DFT results

formula & functional & volume [Å³/atom] \\
\hline
Fe2P-type Pt2Ge & DFT (PBEsol) & 15 \\